Simulation summary

With PET-OMat-S (machine-learned potential), we obtain for tetragonal VNi3Se4 (space group P-42m, tetragonal) a G_VRH of 10.51 GPa, a VRH Young's modulus of 29.03 GPa, a c11 of 54.05 GPa, a c12 of 31.77 GPa, a c13 of 27.62 GPa and a c33 of 89.03 GPa. With PET-OMAD-S (machine-learned potential), we obtain for orthorhombic NbRuIrCu (space group Pmmm, orthorhombic) (biaxial ε∥ = +2.4%, (001) plane) an energy relative to the unstrained structure of 16.81 meV atom⁻¹ and an avg. in-plane stress (+ = tension) of 7.728 GPa.